First-principles data

Within r2SCAN+rVV10, a (010) slab of CdBiRbTe$_{3}$ in Cmcm, orthorhombic (remark: may be polar) is found to have a surface formation energy of 0.55 J m-2.
A (001) slab of wollastonite-1A (calcium metasilicate) was studied in DFT-r2SCAN, where its surface formation energy equals 0.78 J m-2.
Within DFT-r2SCAN, a (210) slab of C15b Ni$_{5}$Zr is found to have a surface formation energy of 2.51 J m-2.
Within r2SCAN+rVV10, a (111) slab of hafnium titanate in P2$_{1}$2$_{1}$2, orthorhombic is found to have a surface formation energy of 1.47 J m-2.
The (107) surface of Gd2O2Te in I4/mmm was studied in DFT-r2SCAN, where its surface formation energy equals 0.84 J m-2.
A (100) slab of zinc-blende indium phosphide was studied in r2SCAN+rVV10, where its surface formation energy equals 1.09 J m-2. In the lab, InP (F-43m) shows a surface energy of 0.86 J/m² ((110) face, fracture surface energy).
Within DFT-r2SCAN, a (1-10) slab of Al$_{6}$MnLu$_{17}$O$_{36}$ in P1, triclinic (remark: may be polar) is found to have a surface formation energy of 1.66 J m-2.
Within DFT-r2SCAN, a (120) slab of Mo$_{5}$W$_{7}$ in Cmmm, orthorhombic is found to have a surface formation energy of 3.57 J m-2.
Within DFT-PBEsol, the (113) surface of YZrRu2 in P4/mmm is found to have a surface formation energy of 2.20 J m-2.
Within DFT-r2SCAN, a (001) slab of Co$_{11}$TiSm in Imm2, orthorhombic is found to have a surface formation energy of 2.25 J m-2.
Within DFT-r2SCAN, the (100) surface of Rb2MnTe2 in Ibam is found to have a surface formation energy of 0.21 J m-2.
Within DFT-r2SCAN, the (10-11) surface of YCu3S3 in R-3 is found to have a surface formation energy of 0.58 J m-2.
A (011) slab of monoclinic ferric arsenate was studied in r2SCAN+U, where its surface formation energy equals 0.74 J m-2.
A (001) slab of GaHoO$_{3}$ in Pnma, orthorhombic was studied in DFT-PBEsol, where its surface formation energy equals 1.48 J m-2.
A (11-20) slab of Al$_{4}$C$_{2}$SeS in P3m1, trigonal was studied in DFT-r2SCAN, where its surface formation energy equals 1.06 J m-2.
Within DFT-r2SCAN, a (120) slab of Ti$_{3}$HfN$_{2}$ in Amm2, orthorhombic is found to have a surface formation energy of 2.37 J m-2.